First-principles data

| compound | space group | theory | result |
|---|---|---|---|
| cubic PbZnBa2 | Fm-3m | SevenNet-0 (machine-learned potential) | Voigt–Reuss–Hill shear modulus 6.93 GPa; Hill-averaged Young's modulus 18.61 GPa; C11 24.99 GPa; C12 17.02 GPa; C44 10.05 GPa; Poisson's ratio from the Hill-averaged bulk and shear moduli 0.342 |
| tetragonal Rb2TeCl6 | I4/m | DFT (LDA) | Voigt–Reuss–Hill shear modulus 9.37 GPa; Hill-averaged Young's modulus 24.62 GPa; C11 37.88 GPa; C12 11.92 GPa; C13 17.82 GPa; C33 28.30 GPa |